Relaxed structures from a DFT study of a C dangling bond (backed by three C) near the interface of SiO2 on diamond(111)

They can include metastable forms and reference structures, such as a clean host or a free molecule. Learned potentials proposed many of the starting structures, and made any amorphous part.

A reaction's end (C200H5O66Si24, charge +1), relaxed in HSE06:
295
Lattice="10.0686 0 0 1.2586 10.8996 0 0.5318 0.5294 20.6019" pbc="T T T"
C 0.136 0.13 0.71
C 2.664 0.127 0.726
C 5.168 0.111 0.678
C 7.687 0.124 0.702
C 1.39 2.317 0.724
C 3.91 2.313 0.692
C 6.428 2.305 0.697
C 8.961 2.308 0.746
C 2.638 4.503 0.741
C 5.165 4.497 0.709
C 7.694 4.478 0.709
C 8.93 6.643 0.75
C 1.374 6.659 0.697
C 3.896 6.686 0.739
C 6.421 6.677 0.724
C 7.675 8.834 0.721
C 10.196 8.838 0.689
C 2.659 8.855 0.698
C 10.2 4.484 0.77
C 5.166 8.845 0.752
C 2.654 1.583 1.226
C 5.168 1.576 1.184
C 7.688 1.575 1.229
C 10.208 1.58 1.235
C 3.909 3.767 1.226
C 6.424 3.761 1.215
C 7.674 5.931 1.229
C 2.638 5.95 1.226
C 1.392 8.12 1.199
C 3.908 8.131 1.242
C 6.418 8.122 1.244
C 8.936 8.112 1.23
C 2.653 10.302 1.243
C 5.173 10.295 1.23
C 7.684 10.296 1.232
C 10.202 10.295 1.203
C 1.384 3.767 1.263
C 8.95 3.762 1.261
C 5.162 5.946 1.251
C 10.197 5.929 1.258
C 5.167 1.579 2.746
C 2.653 1.584 2.766
C 7.683 1.577 2.765
C 10.206 1.58 2.771
C 1.393 3.759 2.787
C 3.909 3.761 2.766
C 6.424 3.759 2.761
C 8.939 3.759 2.784
C 2.642 5.945 2.768
C 5.164 5.941 2.777
C 7.677 5.933 2.77
C 10.202 5.941 2.783
C 1.391 8.12 2.753
C 3.902 8.124 2.773
C 6.427 8.119 2.774
C 8.942 8.119 2.767
C 2.651 10.301 2.771
C 5.173 10.306 2.767
C 7.684 10.3 2.765
C 10.201 10.295 2.752
C 8.943 0.849 3.273
C 1.393 0.856 3.28
C 3.912 0.857 3.273
C 6.424 0.853 3.272
C 2.652 3.035 3.286
C 5.166 3.031 3.271
C 7.681 3.031 3.282
C 10.201 3.032 3.292
C 1.39 5.215 3.292
C 3.904 5.215 3.28
C 6.422 5.211 3.283
C 8.939 5.213 3.289
C 2.646 7.396 3.277
C 5.164 7.395 3.282
C 7.683 7.391 3.281
C 10.202 7.395 3.28
C 1.389 9.572 3.269
C 3.91 9.577 3.279
C 6.427 9.575 3.279
C 8.944 9.572 3.275
C 1.391 0.856 4.814
C 3.912 0.859 4.813
C 6.424 0.854 4.813
C 8.941 0.851 4.813
C 2.652 3.034 4.823
C 5.166 3.031 4.815
C 7.68 3.03 4.817
C 10.2 3.031 4.823
C 1.392 5.215 4.823
C 3.905 5.212 4.817
C 6.423 5.211 4.817
C 8.941 5.213 4.819
C 2.647 7.393 4.813
C 5.166 7.392 4.814
C 7.686 7.392 4.815
C 10.203 7.395 4.816
C 1.389 9.573 4.808
C 3.91 9.576 4.813
C 6.429 9.576 4.812
C 8.945 9.574 4.814
C 1.391 2.307 5.332
C 3.908 2.309 5.334
C 6.423 2.304 5.33
C 8.94 2.302 5.329
C 2.65 4.489 5.335
C 5.163 4.485 5.327
C 7.681 4.485 5.327
C 10.201 4.487 5.33
C 1.392 6.668 5.332
C 3.906 6.667 5.324
C 6.425 6.667 5.326
C 8.943 6.666 5.327
C 2.646 8.847 5.313
C 5.171 8.847 5.314
C 7.687 8.848 5.324
C 10.203 8.846 5.327
C 3.909 11.032 5.317
C 6.425 11.028 5.324
C 8.941 11.025 5.327
C 11.46 11.025 5.321
C 5.173 8.847 6.849
C 1.39 2.307 6.868
C 3.905 2.309 6.877
C 6.423 2.304 6.869
C 8.938 2.302 6.865
C 2.651 4.489 6.873
C 5.164 4.485 6.865
C 7.682 4.486 6.857
C 10.201 4.487 6.86
C 1.393 6.668 6.869
C 3.908 6.66 6.867
C 6.428 6.668 6.861
C 8.944 6.665 6.86
C 2.647 8.846 6.85
C 7.688 8.849 6.859
C 10.205 8.846 6.866
C 3.908 11.033 6.856
C 6.429 11.031 6.867
C 8.941 11.026 6.868
C 11.455 11.028 6.864
C 3.908 8.126 7.327
C 2.654 10.298 7.335
C 5.163 10.298 7.333
C 2.644 1.584 7.391
C 5.163 1.581 7.387
C 7.679 1.575 7.388
C 10.2 1.578 7.38
C 1.391 3.763 7.375
C 3.905 3.764 7.394
C 6.423 3.76 7.37
C 8.941 3.757 7.365
C 2.648 5.943 7.391
C 5.171 5.938 7.375
C 7.682 5.94 7.371
C 10.205 5.94 7.374
C 1.395 8.117 7.387
C 6.437 8.125 7.372
C 8.945 8.117 7.368
C 7.682 10.3 7.383
C 10.201 10.297 7.379
C 2.64 1.584 8.941
C 5.158 1.58 8.927
C 7.679 1.577 8.937
C 10.197 1.577 8.918
C 1.387 3.764 8.904
C 3.904 3.765 8.944
C 6.425 3.76 8.898
C 8.941 3.764 8.887
C 2.649 5.946 8.942
C 5.176 5.944 8.911
C 7.692 5.935 8.906
C 10.197 5.935 8.908
C 1.397 8.114 8.941
C 3.913 8.133 8.906
C 6.44 8.126 8.911
C 8.947 8.115 8.895
C 2.655 10.294 8.933
C 5.157 10.297 8.924
C 7.68 10.301 8.927
C 10.201 10.296 8.915
C 3.908 9.574 9.139
C 3.884 0.858 9.439
C 8.936 0.85 9.44
C 5.162 3.035 9.437
C 7.695 3.037 9.415
C 10.186 3.037 9.409
C 1.378 5.217 9.444
C 3.913 5.223 9.448
C 6.439 5.215 9.432
C 8.943 5.208 9.39
C 5.195 7.414 9.388
C 7.694 7.38 9.429
C 10.203 7.378 9.43
C 1.393 9.556 9.443
C 8.942 9.568 9.423
C 1.39 0.853 9.456
C 6.416 0.854 9.459
C 2.639 3.042 9.46
C 2.659 7.405 9.462
C 6.42 9.568 9.452
H 8.941 5.2 10.475
O 3.827 0.817 10.827
O 8.919 0.843 10.835
O 5.162 3.03 10.839
O 7.744 3.06 10.808
O 10.135 3.054 10.799
O 6.483 5.212 10.849
O 7.711 7.34 10.833
O 10.209 7.336 10.83
O 5.225 7.485 10.753
O 1.438 9.542 10.839
O 8.944 9.569 10.822
O 1.392 0.801 10.864
O 6.398 0.854 10.871
O 2.62 3.043 10.866
O 1.327 5.223 10.855
O 3.933 5.242 10.857
O 2.733 7.465 10.873
O 6.362 9.583 10.861
Si 1.319 3.746 11.515
Si 6.462 3.722 11.488
Si 4.04 6.721 11.492
Si 8.966 8.107 11.491
Si 11.413 11 11.533
Si 6.363 11.058 11.549
H 3.868 9.642 12.411
O 4.488 6.777 13.007
O 6.54 3.599 13.065
O 1.078 3.669 13.08
O 9.028 8.252 13.066
H 3.715 9.43 13.106
O 11.308 10.93 13.115
O 6.214 11.114 13.14
O 7.181 6.804 14.087
Si 5.565 6.558 14.2
Si 5.858 3.619 14.534
Si 8.492 7.716 14.489
O 4.777 2.417 14.645
Si 0.838 3.341 14.644
Si 4.887 0.791 14.675
O 5.187 5.068 14.693
Si 11.479 11.159 14.714
O 0.745 1.751 14.899
O 9.518 3.927 15.229
O 9.754 6.954 15.184
O 6.323 0.547 15.332
O 2.117 4.039 15.337
O 5.126 7.625 15.292
O 2.524 10.151 15.304
O 8.188 8.953 15.494
O 10.095 10.866 15.498
O 4.986 10.969 15.555
O 6.998 3.587 15.658
Si 8.617 10.437 16.015
Si 8.35 4.123 16.335
Si 3.741 10.278 16.36
O 3.212 6.268 16.506
Si 2.374 4.899 16.676
Si 9.852 6.47 16.738
Si 4.41 7.332 16.694
O 8.423 5.675 16.865
O 10.971 5.373 17.149
O 3.972 8.835 17.068
O 8.432 10.602 17.619
O 8.457 3.266 17.694
O 3.09 3.856 17.688
O 5.505 6.681 17.693
O 10.26 7.752 17.669
O 3.284 11.144 17.654
Si 10.626 7.858 19.243
Si 8.258 10.772 19.208
Si 3.209 10.896 19.24
Si 8.287 3.498 19.262
Si 3.172 3.623 19.265
Si 5.664 6.54 19.273
O 5.689 0.578 19.86
O 0.667 0.673 19.915
O 3.242 0.651 19.932
O 8.229 0.65 19.899
O 6.968 2.825 19.895
O 1.897 2.89 19.918
O 4.442 2.86 19.886
O 8.277 4.992 19.895
O 5.69 5.051 19.894
O 1.862 7.141 19.879
O 6.937 7.26 19.921
O 8.178 9.329 19.92
O 10.71 9.347 19.869
O 3.24 9.404 19.884
O 9.559 2.849 19.965
O 3.123 5.072 19.951
O 9.43 7.101 19.971
O 4.417 7.278 19.951
H 10.732 5.01 20.289
H 5.698 9.372 20.269
